Computed values

## trigonal BaNiO2 (No. 152), keeping the BaZnO2 lattice
hybrid DFT (HSE06) results
largest spin moment on one atom: 1.689 μB

## Y-Ni-Al compound YNi<sub>2</sub>Al<sub>3</sub> (P6/mmm, hexagonal)
DFT-PBE results
largest spin moment on one atom: 0.000 μB